{"formula": "O vacancy near the interface between amorphous Al₂O₃ and bixbyite In₂O₃(001), Al₂O₃ on top", "case": "0.0 Å into the amorphous Al2O3 from interface 2", "xc": "TASK", "remark": "one site in one model; a metastable level in HSE06; the defect moves or rebonds away from this site; a nearby site is lower; a lower state of another sort isn't counted; the same calculation in HSE06 missed its lab check", "transition level above valence band of bixbyite In2O3 (+1/0) [eV]": 1.73}